LDA predicts that a freestanding sheet of 1T-platinum disulfide (3L) has an electron affinity χ of 5.2 eV.
PBEsol predicts that zinc incorporated on the manganese sublattice in RbMnSb (P4/nmm, #129) (1 in every 8, with -1.5% equibiaxial strain parallel to (001) in the ordered crystal's frame) has a unit-cell parameter a of 4.497 Å, a c lattice constant of 8.712 Å, an average distance from the impurity site to the 4 nearest atoms of 2.736 Å and a volume change per atom of -0.113 %.
LDA predicts that the (100) surface of MgSiO3 (C2/m) (5.2 Å film) (remark: doubtful: it includes the strain energy of another functional's geometry) has a surface formation energy of 1.6 J/m2.
PBEsol predicts that a neutral O vacancy (2-fold site) in BaPbSn2O6 (Amm2) (30-atom cell) has an average outward movement of the atoms coordinating the defect site of -0.108 Å and a maximum host-atom displacement of 0.447 Å.
PET-OMat-S (machine-learned potential) gives a (11-20) slab of ordered Ge0.5SiSn0.5C (P3m1, #156) (5.2-Å-thick slab) a surface formation energy of 0.9 J/m2.
PET-OMat-S (machine-learned potential) predicts that the (111) surface of VPt3 (Pm-3m) (13.6 Å film) has a surface formation energy of 1.6 J/m2.
AM05 gives the (111) surface of C (Fd-3m) (6.2 Å film, hydrogen-capped) (remark: doubtful: it includes the strain energy of another functional's geometry) an excess energy per unit surface area vs. the bulk and free H2 molecules of -0.770 J/m2.
PBE gives cubic silver oxide a unit-cell parameter a of 4.812 Å, a theoretical density of 6.906 g cm⁻³, a mean NN distance of 2.084 Å and a mean O–neighbor distance (4 nearest neighbors) of 2.084 Å. Experiment gives it a = 4.72 Å (cubic, 298 K) and a density of 7200 kg/m³.
PET-OMAD-S (machine-learned potential) predicts that InGaPAs (Pm) has a transverse sound velocity vt of the polycrystalline aggregate of 2.546 km s⁻¹ and a θD from the mean sound velocity of 293.0 K.
PBEsol predicts that a (101) slab of Ir2Cu (I4/mcm, #140) (5.3-Å-thick slab) has a mean NN distance of 2.445 Å, a distance between the top and bottom atomic planes of the slab of 4.500 Å and a shortest interatomic distance d_min of 2.348 Å.
PW91 gives a neutral Li vacancy (next to 8 Li) in Li3As (Fm-3m) (64-atom cell) (remark: doubtful) a net spin magnetization integrated over the cell of 0.001 Bohr magnetons and a largest atomic spin magnetic moment of 0.000 Bohr magnetons.
LDA gives a (11-20) slab of ordered Sr0.5Ca0.5Br2 (R-3m, #166) (7.8-Å-thick slab) an electron affinity χ of 1.7 eV.
PBEsol gives FeNiB (Ima2) a unit-cell parameter a of 4.184 Å, a b lattice parameter of 4.994 Å, a c lattice constant of 4.963 Å, a theoretical density of 8.028 g cm⁻³, a mean NN distance of 2.112 Å and a shortest interatomic distance d_min of 2.092 Å.
PBE gives fcc gold an electronic density of states near the Fermi level (within about 0.2 eV) of 0.278 states/eV per atom and a mean magnitude of the group velocity on the Fermi surface of 13.56 10⁵ m/s.
SCAN predicts that a freestanding sheet of 1T-titanium diselenide (4L) has a work function Φ of 5.5 eV.
PBEsol gives Sc2AsPO8 (I-4m2, #119) a hole effective mass (harmonic mean over directions) of 3.043 m₀, a G_Hill of 75.59 GPa, an aggregate Young's modulus Y (VRH) of 195.9 GPa, a highest zone-center phonon frequency of the computed cell of 1029 cm^-1, a formation energy referenced to the I41/amd phases of ScPO4 and ScAsO4 of 6.302 meV per atom and a Poisson's ratio νH in the Hill approximation of 0.296.
PBE+D4 gives a (001) slab of In2B (Pnnm, #58) (9.5-Å-thick slab) a work function Φ of 4.1 eV.
PBE gives ScPb2NbO6 (Amm2, #38) a G_Hill of 40.15 GPa and an aggregate Young's modulus Y (VRH) of 104.7 GPa.
RPBE predicts that a neutral nitrogen monovacancy in a sheet of boron nitride (BN) (N-rich case, periodic cell with 32 atoms) has an energy of formation of 7.5 eV.
WC gives a (110) slab of NbNiSi (F-43m, #216) (4.0-Å-thick slab) a work function Φ of 4.2 eV.
r²SCAN predicts that rhenium incorporated on the tungsten sublattice in WMo2Si6 (C222, #21) (on 1 of 4 sublattice sites) has a unit-cell parameter a of 4.578 Å, a b lattice parameter of 7.941 Å, a c lattice constant of 6.591 Å, an average distance from the impurity site to the 10 nearest atoms of 2.616 Å and a volume change per atom of -0.146 %.
PBEsol predicts that fcc nickel has a magnetic moment of 0.7 μB/atom. In experiments on it, the saturation moment per atom is 0.604 μB (fcc, 0 K).
PBE gives a (110) slab of HfTaSi (Fmmm, #69) (4.5-Å-thick slab) a theoretical band gap Eg of 0.0 eV.
PBEsol predicts that a (100) slab of B2Te5 (I4/m, #87) (16.0-Å-thick slab) (remark: doubtful: it includes the strain energy of another functional's geometry) has a surface formation energy of 0.3 J/m2.